First-principles data

Formula, Symmetry, Case, Method, Remark, Result
α-quartz silica, No. 154, "B-vacancy pair (B_Si–V_O), charge 0, C1 symmetry, local vibrational mode: the highest of 4, mainly a stretch of O-B", r2SCAN, "its lab check passed, but had no case like this", harmonic vibrational frequency shift on substituting ¹⁰B for the defect's ¹¹B 36.4 1/cm; ¹⁶O → ¹⁸O isotope shift of the harmonic frequency for an O atom 1.36 Å from the defect B atom -18.5 1/cm
4H-silicon carbide, -, "P-N pair (P_Si–N_i), 4H polytype, charge 0, Cs symmetry, local vibrational mode: the 2nd highest of 3", r2SCAN, may lie within the host's longitudinal optical band, harmonic wavenumber shift Δν for ¹⁵N-for-¹⁴N substitution at the defect's nitrogen atom -9.0 1/cm; change in harmonic vibrational frequency when carbon-13 replaces one carbon-12 atom 1.42 Å from the defect's nitrogen -15.8 1/cm
monoclinic HfO2, P21/c, "Si on Hf's site next to Si on Hf's site, charge 0, C1 symmetry, local vibrational mode: the highest of 2, mainly a stretch of O-Si", r2SCAN, "its lab check passed, but had no case like this", vibrational isotope shift Δν in the harmonic approximation with both Si atoms of the complex changed from ²⁸Si to ³⁰Si -4.8 1/cm; ¹⁶O → ¹⁸O isotope shift of the harmonic frequency for an O atom 1.65 Å from the defect Si atom -38.9 1/cm
diamond cubic silicon, No. 227, "Se-N pair (Se_Si–N_i), charge +1, Cs symmetry, local vibrational mode: the highest of 3", r2SCAN, -, harmonic wavenumber shift Δν for ¹⁵N-for-¹⁴N substitution at the defect's nitrogen atom -28.5 1/cm
cubic Y2O3, Ia-3, "Al on Y's site next to a vacancy of Y, charge -3, C1 symmetry, local vibrational mode: the 2nd highest of 2 found about its light atoms, mostly of atoms other than the defect's Al", r2SCAN, "its lab check passed, but had no case like this", ¹⁶O → ¹⁸O isotope shift of the harmonic frequency for an O atom 1.82 Å from the defect Al atom -21.6 1/cm
rutile (titanium dioxide), -, "interstitial H (H_i), charge +1, Cs symmetry, local vibrational mode: the 2nd highest of 2, a bend or wag of H across its bond to O", r2SCAN, the perfect host has unstable modes in r2SCAN, ¹⁶O → ¹⁸O isotope shift of the harmonic frequency for an O atom 0.98 Å from the defect H atom -1.7 1/cm
alpha-alumina, -, "vacancy-H pair (V_O–H_i), charge -3, C1 symmetry, local vibrational mode: the highest of 3", r2SCAN, -, Δω_harm (H→D at the defect) -554.4 1/cm; harmonic isotopic frequency ratio ω_H/ω_D (D substituted for the H atom of the defect) 1.395
beta-silicon nitride, -, "C-C pair (C_Si–C_Si), charge -4, C1 but nearly Cs symmetry, local vibrational mode: the 2nd highest of 5 found about its light atoms", r2SCAN, the structure may be metastable in r2SCAN; further local modes may be missing, change in harmonic wavenumber when both of the defect's carbon-12 atoms are replaced by carbon-13 -36.7 1/cm; isotopic shift in harmonic frequency on replacing ¹⁴N with ¹⁵N at a site 1.19 Å from the defect's C -14.4 1/cm
zinc-blende SiGe, -, "H-O pair (H_i–O_i), an ordered alloy, charge +1, C1 symmetry, local vibrational mode: the 4th highest of 5 found about its light atoms", r2SCAN, further local modes may be missing, Δω_harm (H→D at the defect) -8.9 1/cm; harmonic isotopic frequency ratio ω_H/ω_D (D substituted for the H atom of the defect) 1.019; Δω_harm (¹⁶O → ¹⁸O at the defect O) -9.2 1/cm; ²⁸Si→³⁰Si isotope shift of the harmonic frequency for one Si atom 1.72 Å from the defect's O -5.7 1/cm
monoclinic IGZO (InGaZnO4), No. 10, "Si-Si pair (Si_Ga–Si_Ga), Ga and Zn ordered in rows, charge +2, Ci but nearly C2h symmetry, local vibrational mode: the 6th highest of 8", r2SCAN, "its lab check passed, but had no case like this", vibrational isotope shift Δν in the harmonic approximation with both Si atoms of the complex changed from ²⁸Si to ³⁰Si -6.4 1/cm
zinc-blende indium phosphide, No. 216, "C-H pair (C_P–H_i), charge 0, C3v symmetry, local vibrational mode: the highest of 4, mainly a stretch of C-H", r2SCAN, -, Δω_harm (H→D at the defect) -759.9 1/cm; harmonic isotopic frequency ratio ω_H/ω_D (D substituted for the H atom of the defect) 1.365; harmonic isotope shift ν(¹³C) − ν(¹²C) for substitution of the defect C atom -7.8 1/cm
wurtzite GaN, P63mc, "interstitial H next to interstitial N, charge 0, C1 symmetry, local vibrational mode: the 2nd highest of 8, a bend or wag of H across its bond to N", r2SCAN, -, harmonic wavenumber shift Δν for ¹⁵N-for-¹⁴N substitution at the defect's nitrogen atom -2.6 1/cm; isotopic shift in harmonic frequency on replacing ¹⁴N with ¹⁵N at a site 1.02 Å from the defect's H -1.9 1/cm
cubic carbon (C), No. 227, "C-C pair (C_i–C_i), charge +1, C2h symmetry, local vibrational mode: the highest of 5 found about its light atoms, shared by the defect's C and C", r2SCAN, "the defect has a further local mode, which wasn't calculated", change in harmonic wavenumber when both of the defect's carbon-12 atoms are replaced by carbon-13 -47.8 1/cm
monoclinic zirconia, No. 14, "N-H pair (N_O–H_i), charge +2, at a 3-fold site of O, C1 symmetry, local vibrational mode: the highest of 3, mainly a stretch of N-H", r2SCAN, -, Δω_harm (H→D at the defect) -913.4 1/cm; harmonic isotopic frequency ratio ω_H/ω_D (D substituted for the H atom of the defect) 1.369; harmonic wavenumber shift Δν for ¹⁵N-for-¹⁴N substitution at the defect's nitrogen atom -7.4 1/cm
HfZrO4, Pc, "Si on Hf's site next to a vacancy of Zr, polar orthorhombic phase, Hf and Zr in alternate (001) planes, charge -4, C1 symmetry, local vibrational mode: the 4th highest of 4, mostly of atoms other than the defect's Si", r2SCAN, "its lab check passed, but had no case like this; may lie within the host's longitudinal optical band", change in harmonic wavenumber when the defect's silicon-28 atom is replaced by silicon-30 -3.1 1/cm